Simulation summary

* ordered Cs0.25Rb0.75F2 [Immm, no. 71]: HISS+SOC calculated band gap 0.00 eV
* Ti6CuNi [P4/mmm, no. 123]: DFT-HSE06 calculated band gap 0.00 eV